La₅Pt₂Sn [Fmmm, no. 69], V_La⁰ center (site 1 of 3), 32-atom cell, from the pure elements; HSE06 (remark: doubtful: it includes the strain energy of another functional's geometry); energy of formation: 1.13 eV
Pd₃Ni₃AgAu₂In₆ [R3, no. 146]; HISS; density of states within about 0.4 eV of the Fermi energy: 0.338 states/eV per atom; formation energy referenced to the P3m1 phases of PdNiAuIn₂ and PdNiAgIn₂: 1.192 meV/atom
YScPd [Pnma, no. 62], Au_Pd center, 1 in 8; r2SCAN+rVV10; density of states within about 0.4 eV of the Fermi energy: 1.002 states/eV per atom
VMo₂TaS₈ [Pmm2, no. 25]; LDA; density of states within about 0.4 eV of the Fermi energy: 0.536 states/eV per atom
ScTl5S4 [C2/m]; r2SCAN+rVV10; calculated band-gap energy: 0.53 eV
CaBi₂TiO₆ [R3, no. 146], Cd_Bi center (3-fold site), 1 in 6; HSE06; calculated maximum bandgap in the neighbourhood of the Fermi energy: 2.536 eV; calculated HOMO-LUMO gap: 0.809 eV; net spin magnetic moment per cell: 1 Bohr magnetons; highest spin moment of any atom: 0.210 Bohr magnetons
Ba₂ZnUO₆ [Fm-3m, no. 225], Zn_Ba⁰ center, 30-atom cell; r²SCAN; average nearest-neighbor outward relaxation at the defect site: -0.002 Å; maximum host-atom displacement: 0.864 Å
Mg2IrCuO6 [R3], Ni substituting for Cu, 1 in 4; HSE06 (remark: doubtful: the cells may be in different spin or electronic states, so their differences needn't come from the stated change); density of states within about 0.4 eV of the Fermi energy: 0.005 states/eV per atom
1T-tin diselenide [P-3m1, no. 164], Zn_Sn center, 1 in 9; r2SCAN+rVV10; unit-cell edge length a: 3.827 Å; unit cell dimension c: 5.990 Å; doped-site bond distance d_avg, averaged over the 6 nearest neighbours: 2.662 Å; per-atom volume change ΔV/V0: -4.029 %
In5GaN3PAs2 [Cm]; MS-B86bl; density of states within about 0.4 eV of the Fermi energy: 0.112 states/eV per atom
thortveitite-type Sc2Ge2O7 [C2/m]; DD-r2SCANH; calculated maximum bandgap in the neighbourhood of the Fermi energy: 7.777 eV; calculated HOMO-LUMO gap: 7.777 eV
CaInClBr₂ (110) [Cmcm, no. 63], 12.2 Å film; HSE06; mean nearest-neighbour distance: 2.833 Å; slab thickness d between the centres of the outermost atoms: 11.09 Å; smallest interatomic separation: 2.717 Å
Cd₄Hg₃Te₇ [C2, no. 5], vanadium atom occupying a Cd lattice site (site 3 of 4), 1 in 8; r²SCAN; net spin magnetic moment per cell: 2.944 Bohr magnetons; highest spin moment of any atom: 2.616 Bohr magnetons
Ag₂InGaGeO₆ [C2, no. 5]; MACE-MPA-0 (machine-learned potential); volume: 14.4 Å³/atom
Ti₂GaN MAX phase, Zn_Ga center, 1 in 8; PBEsol; unit-cell edge length a: 2.979 Å; unit cell dimension c: 13.19 Å; doped-site bond distance d_avg, averaged over the 12 nearest neighbours: 2.871 Å; per-atom volume change ΔV/V0: 0.095 %
WMoGe₂Si₂ (010) [Amm2, no. 38], 6.9 Å film; PBEsol (remark: doubtful); density of states within about 0.2 eV of the Fermi energy: 0.690 states/eV per atom